* V₅B₆ [Pmma]: r²SCAN density 5.59 g/cm3, formation energy with respect to competing phases 9 meV per atom, cohesive energy per atom 6.39 eV/atom, electronic DOS g(EF) 0.33 per eV per atom
* Li2ZnTi21Se42I [R3]: r2SCAN+rVV10 density 4.37 g/cm3, formation energy with respect to competing phases 34 meV per atom, cohesive energy per atom 4.60 eV/atom, electronic DOS g(EF) 0.35 per eV per atom
* TlAl₇Cr₈Sb₈O₄₈ [Cmm2]: r²SCAN density 5.79 g/cm3, formation energy with respect to competing phases 56 meV per atom, cohesive energy per atom 5.08 eV/atom
* Li₂Ba₂Mg₂Al₂GeSiN₈ [C2]: r²SCAN density 4.42 g/cm3, formation energy with respect to competing phases 22 meV per atom, cohesive energy per atom 4.67 eV/atom
* Y2Se2S [Pnma]: r2SCAN+rVV10 density 5.23 g/cm3, formation energy with respect to competing phases 19 meV per atom, cohesive energy per atom 5.69 eV/atom
* KYPt₇ [R-3m]: r²SCAN density 14.90 g/cm3, formation energy with respect to competing phases 45 meV per atom, cohesive energy per atom 5.51 eV/atom, electronic DOS g(EF) 0.47 per eV per atom
* RbKCuVSe4 [C2/c]: r2SCAN+rVV10 density 4.16 g/cm3, formation energy with respect to competing phases 0 meV per atom, cohesive energy per atom 3.76 eV/atom
* Mg₃N₂ [Pbcn], non-spin-polarized: r²SCAN density 2.88 g/cm3, cohesive energy per atom 3.78 eV/atom [expt.: Mg3N2 (Ia-3): density = 2.71 g/cm³ (specific gravity), cohesive energy = 442.96 kcal/mol (enthalpy of atomisation at 298.15 K)]
* antiperovskite Fe₃InN: r²SCAN density 8.39 g/cm3, electronic DOS g(EF) 0.74 per eV per atom
* Ba₂InN [Cmcm]: r2SCAN+rVV10 density 5.68 g/cm3, formation energy with respect to competing phases 82 meV per atom, cohesive energy per atom 3.57 eV/atom, electronic DOS g(EF) 0.43 per eV per atom
* Sr₃Nb₄O₁₂ [Im-3]: r²SCAN density 5.37 g/cm3, formation energy with respect to competing phases 2 meV per atom, cohesive energy per atom 6.56 eV/atom, electronic DOS g(EF) 0.20 per eV per atom
* Ti8W17Al7 [Fm-3m]: r²SCAN density 12.17 g/cm3, formation energy with respect to competing phases 140 meV per atom, cohesive energy per atom 6.27 eV/atom, electronic DOS g(EF) 0.88 per eV per atom
* Zn₆Ni₂₃FeO₃₀ [Cm]: r2SCAN+U density 6.78 g/cm3, formation energy with respect to competing phases 31 meV per atom
* CsHf6N8 [P-3m1]: r2SCAN+rVV10 density 9.59 g/cm3, formation energy with respect to competing phases 35 meV per atom, cohesive energy per atom 7.07 eV/atom, electronic DOS g(EF) 0.17 per eV per atom
* NaCa₂Ir₂O₇ [Cmc2₁]: r2SCAN+rVV10 density 7.03 g/cm3, formation energy with respect to competing phases 75 meV per atom, cohesive energy per atom 5.23 eV/atom, electronic DOS g(EF) 0.20 per eV per atom
* TlGeTa₂Te₂ [P6₃/mmc]: r2SCAN+rVV10 density 9.98 g/cm3, cohesive energy per atom 4.88 eV/atom, electronic DOS g(EF) 0.509 per eV per atom
* MnPt₃ [I4/mmm]: r²SCAN density 17.69 g/cm3, cohesive energy per atom 5.50 eV/atom, electronic DOS g(EF) 1.069 per eV per atom
* Sn₂S₃ [R-3]: r2SCAN+rVV10 density 4.43 g/cm3, formation energy with respect to competing phases 106 meV per atom, cohesive energy per atom 3.65 eV/atom [expt.: Sn2S3 (ottemannite, Pnma): density = 4.806 g/cm³ (calculated from X-ray cell)]
* Mo4Ni6AlSi [R-3m]: r²SCAN density 8.97 g/cm3, formation energy with respect to competing phases 28 meV per atom, cohesive energy per atom 5.18 eV/atom, electronic DOS g(EF) 0.70 per eV per atom
* Cs₂Hf₄Ti₃C₁₄Te₆Se₆ [P3]: r2SCAN+rVV10 density 5.23 g/cm3, formation energy with respect to competing phases 97 meV per atom, cohesive energy per atom 5.91 eV/atom, electronic DOS g(EF) 0.26 per eV per atom
* Na₂TiO₃ [Cmc2₁]: r²SCAN density 2.72 g/cm3, formation energy with respect to competing phases 34 meV per atom, cohesive energy per atom 5.19 eV/atom [expt.: Na2TiO3 (phase not stated): density = 3.19 g/cm³]
* Lu₂Hf₂N₃ [R-3m]: r²SCAN density 12.54 g/cm3, formation energy with respect to competing phases 32 meV per atom, cohesive energy per atom 6.86 eV/atom, electronic DOS g(EF) 0.30 per eV per atom
* ScAsS [P4/nmm]: r²SCAN density 4.62 g/cm3, formation energy with respect to competing phases 59 meV per atom, cohesive energy per atom 4.80 eV/atom, electronic DOS g(EF) 0.08 per eV per atom
* ThCuPO [P4/nmm]: r²SCAN density 9.05 g/cm3, formation energy with respect to competing phases -46 meV per atom, cohesive energy per atom 6.19 eV/atom, electronic DOS g(EF) 0.03 per eV per atom